1. Fe2Co2Ni3Pt (I4mm): EAM (force field) VRH shear modulus G 56.10 GPa, Hill Young's modulus EH 151.8 GPa, highest Γ-point phonon frequency of the simulation cell 304.9 cm^-1